Formula  Space group  Functional  E$_{form}$ [eV per atom]  experimental value
CuBiI$_{4}$  P4$_{1}$22, No. 91  DFT-r2SCAN  -0.4  -
AlYC  Cmcm, No. 63  DFT-r2SCAN  -0.3  -
AlNaP$_{2}$S$_{6}$  C2, No. 5  r2SCAN+rVV10  -0.8  -
Si5O(AsO4)6  R-3  r2SCAN+rVV10  -2.0  -
Ba12Cu10Zr11O39  P-42m  DFT-r2SCAN  -2.9  -
sinhalite (MgAlO$_{4}$B)  -  DFT-r2SCAN  -3.0  -
Sr$_{2}$LiSiF  Pmma, No. 51  HSEsol  -1.4  -
TaScN  P4/nmm, No. 129  DFT-r2SCAN  -1.4  -
InMgPSe  Pmn2$_{1}$, No. 31  r2SCAN+rVV10  -0.8  -
6H-silicon carbide  -  DFT-r2SCAN  -0.3  formation enthalpy = -65.2 kJ/mol (6H, 298 K)
OsHf  Cmcm, No. 63  DFT-r2SCAN  -0.3  OsHf (Pm-3m): formation enthalpy = -0.484 eV/atom
ThLa$_{4}$Se$_{4}$S$_{4}$  I$\bar{4}$, No. 82  r2SCAN+rVV10  -2.4  -
Rh$_{3}$TlO$_{6}$  Cmmm, No. 65  DFT-r2SCAN  -0.9  -
InTbSe$_{2}$  R$\bar{3}$m, No. 166  DFT-r2SCAN  -1.5  -
Cd$_{2}$MgTe$_{3}$  Cc, No. 9  r2SCAN+rVV10  -0.7  -
Sn$_{3}$MgO$_{7}$  P$\bar{1}$, No. 2  DFT-HSE06  -1.9  -